| crystal | symmetry | system | method | remark | result |
|---|---|---|---|---|---|
| PtCo3Ge4 | Pm | - | PET-OMat-S (machine-learned potential) | - | G_VRH 64.08 GPa; Hill-averaged Young's modulus 168.3 GPa |
| ZrSn3S8 | - | sheet, +0.75% uniaxial strain in its plane, at right angles to a shortest lattice vector | PBE | - | EA 5.91 eV |
| rock-salt tantalum carbide | - | - | RPBE | without LO-TO splitting | highest optical phonon frequency at Γ 527 cm^-1 |
| PtIrCu₂ | R3m | - | PBEsol | - | E_f 0.04 eV per atom |
| Ge₂OF₅ | C2/m | - | HSE06 | - | computed minimum direct band gap 5.251 eV |
| CoNi2Cu | I-4m2 | - | EAM (force field) | without LO-TO splitting | highest optical phonon frequency at Γ 310 cm^-1 |
| ordered Hf₀.₅Zr₀.₅GeO₄ | I-4m2 | - | PBEsol | - | m_e* 0.50 m_e |
| TaWS4 | P-6m2 | +1.5% biaxial strain in the (0001) plane | r²SCAN+D3(BJ) | - | lattice parameter along the a axis 3.294 angstrom; c 12.24 angstrom; density 7.118 g/cm³; ⟨d_NN⟩ 2.447 angstrom; shortest center-to-vertex distance in the S coordination polyhedron 2.433 angstrom; d_max from S to its first coordination shell 2.460 angstrom |